Computed values

* Cr$_{4}$Ga (I4/m, tetragonal): r2SCAN volume 11.8 A^3/atom